Computed values

Fe2S3 [No. 11]; PET-OMat-S (machine-learned potential); elastic Debye temperature: 423.5 K
Co7Mo6 mu phase; HSE; density of states within about 0.4 eV of the Fermi level: 0.520 states/eV per atom; spin polarisation near the Fermi level: 2.28 %; largest spin moment on one atom: 2.237 μB
AgAuBr5 [No. 12], (100)-plane biaxial strain: +1.6%; r2SCAN+D3(BJ); density of states within about 0.2 eV of the Fermi level: 0.374 states/eV per atom; energy relative to the unstrained cell: 2.796 meV/atom; mean in-plane stress, positive in tension: 0.840 GPa
Ba2GaO4 [No. 139]; GGA-PBEsol; lowest optical phonon at the zone centre (negative if imaginary): 91.12 cm⁻¹
C4H4TlI3N2 [P-1]; GW (G₀W₀@r2SCAN); computed band gap: 3.96 eV
Co2NiSn [No. 123], same cell size and shape as Pd2NiSn; r²SCAN; magnetic moment: 0.94 μB/atom
CCoFe [No. 10], moments alternating up-down-up-down; WC; largest spin moment on one atom: 1.554 μB; energy relative to the parallel start: 75.05 meV per Fe atom
Co4Fe4MnPt3 [No. 47]; GGA-PBEsol (remark: doubtful: it relaxed to a cell whose proportions differ from the given one's by over 8%); formation energy: -0.07 eV/atom
AlGa7S3Se5 [No. 156], (0001)-plane biaxial strain: +1.5%; LDA; computed smallest direct gap: 0.771 eV
Ag2AuTe2 [No. 12], (010)-plane biaxial strain: -2.4%; mBEEF; reflectance at 589 nm: 57.94 %; refractive index at 589 nm: 2.912; extinction coefficient at 589 nm: 3.520; refractive index at 193 nm: 1.225; extinction coefficient at 193 nm: 1.826
In4MnPd5 [No. 123], same cell size and shape as Mg4MnPd5; HSE; spin polarisation near the Fermi level: -11.65 %; largest spin moment on one atom: 4.401 μB
MgO12Ta5 [No. 5]; r²SCAN; density of states within about 0.4 eV of the Fermi level: 0.160 states/eV per atom
GeMgS2 [No. 123]; LDA; computed band gap: 0.00 eV
CaMgTi4O10 [Amm2]; BLYP; computed smallest direct gap: 2.924 eV
O6PVZn [No. 8]; MACE-MPA-0 (machine-learned potential); lowest optical phonon at the zone centre (negative if imaginary): -275.6 cm⁻¹
Co2Ni5Sn [No. 139]; PBEsol+DMFT; largest lasting moment of a d shell in the paramagnet: 1.176 μB; largest instantaneous moment of a d shell: 1.719 μB; mass enhancement of the quasiparticles: 2.533